DFT results

Calculations on MnCN₂ [Fdd2] with r2SCAN yield a heat of formation of -0.23 eV per atom.
Calculations on ordered Ga₀.₅Al₀.₅Te [I4/mcm] with r2SCAN yield a heat of formation of -0.34 eV per atom.
Calculations on RbNiAlF7 [P4mm] with r2SCAN yield a heat of formation of -2.94 eV per atom.
Calculations on TmTi3Bi4 [Fmmm] with r2SCAN yield a heat of formation of -0.44 eV per atom.
With r2SCAN+rVV10, we obtain for Zn₃Cs₂TeS₃ [Cc] a heat of formation of -1.08 eV per atom.
Calculations on Rb2Ge3O7 [R-3] with HSE06 yield a heat of formation of -1.70 eV per atom.
With r2SCAN, we obtain for RhCeAs [F4̄3m] a heat of formation of -1.08 eV per atom.
Calculations on Pb₂CsI₅ [I4/mcm] with r2SCAN+rVV10 yield a heat of formation of -1.01 eV per atom.
Calculations on TiPtS₂ [R3̄m] with r2SCAN yield a heat of formation of -0.96 eV per atom.
Calculations on TiHgPb₂O₅ [P4mm] with r2SCAN yield a heat of formation of -1.67 eV per atom.
Calculations on La₂NBr₃ [Ibam] with PBE yield a heat of formation of -1.93 eV per atom.
With r2SCAN+rVV10, we obtain for Bi₂AgNa₅ [Pmmn] a heat of formation of -0.38 eV per atom.